Computed values

Sr$_{2}$In$_{2}$O$_{5}$ (space group C2/m) was studied in HSEsol, where its calculated VBM–CBM gap equals 2.97 eV.

A neutral Sn vacancy (site 3 of 6) in Sn2GeSi (space group Pm) (24-atom cell) was studied in GGA-PBEsol (remark: doubtful), where its mean density of states in a window of roughly ±0.4 eV centred on E$_{F}$ equals 0.263 states/eV per atom.

Within HISS, Nb$_{4}$AlSiC$_{2}$ (11$\bar{2}$0) (space group P$\bar{6}$m2) (film 4.7 angstroms in thickness) (remark: doubtful: it includes the strain energy of another functional's geometry) is found to have a surface energy of 2.70 J/m2.

N substituting for O (site 1 of 3) in V2O5 (space group Fdd2) (3.33% N) was studied in r²SCAN, where its mean dopant–neighbour distance over the 2 closest atoms equals 1.821 angstrom.